First-principles data

When the (100) surface plane of tetragonal Ga2Au2Sr (P4/nmm, #129) (top layer Ga2Au2Sr, then Ga2Au2Sr) is calculated with r²SCAN, the work function is 3.82 eV. When the (111) surface plane of orthorhombic SbP2O6 (Cmcm, #63) (top layer half a plane of O, then PO) is calculated with r²SCAN, the outward relaxation of surface O atoms relative to the slab center is -1.27 angstrom.